First-principles data

[r²SCAN] AgIO4 in I41/a: formation energy from the elements = -0.12 eV/atom
[r²SCAN] OsAsTe in F-43m: formation energy from the elements = -0.12 eV/atom
[HSE06+D3] palladium platinum iodide (PdPtI4) in C222_1: formation energy from the elements = -0.20 eV/atom
[HSE06+D3] cesium lanthanum iodide (CsLa2I5) in P4/mbm: formation energy from the elements = -1.63 eV/atom
[r²SCAN] yttrium manganese silicide (Y3Mn2Si3) in Cmcm: formation energy from the elements = -0.74 eV/atom
[GGA-PBE] barium monoxide (BaO) in P6_3/mmc: formation energy from the elements = -2.50 eV/atom; vs experimental value: BaO (Fm-3m): formation enthalpy -553.5 kJ/mol
[r2SCAN+rVV10] Cs2AgPS4 in P-1: formation energy from the elements = -0.93 eV/atom
[GGA-PBE] defect chalcopyrite manganese gallium selenide: formation energy from the elements = -0.55 eV/atom
[r2SCAN+U] sodium silver molybdenum fluoride (NaAg2MoF6) in Fm-3m: formation energy from the elements = -2.12 eV/atom
[GGA-PBE] orthorhombic sodium hydroxide: formation energy from the elements = -1.32 eV/atom; vs experimental value: formation enthalpy -425 kJ/mol (rhombic, 298 K)
[r²SCAN] AuCu3-type YTl3 in Pm-3m: formation energy from the elements = -0.30 eV/atom
[GGA-PBE] yttrium bismuth telluride (Y3BiTe6) in Pm: formation energy from the elements = -1.10 eV/atom
[r²SCAN] cesium protactinium fluoride (Cs2PaF7) in P6_3mc: formation energy from the elements = -3.72 eV/atom
[r²SCAN] zinc gallium tin arsenide (ZnGa2SnAs4) in I-4: formation energy from the elements = -0.35 eV/atom
[r2SCANh] zinc beryllium oxide (ZnBe3O4) in P-43m: formation energy from the elements = -2.54 eV/atom
[r2SCANh] strontium lead titanium oxide (SrPbTi2O6) in P4mm: formation energy from the elements = -3.01 eV/atom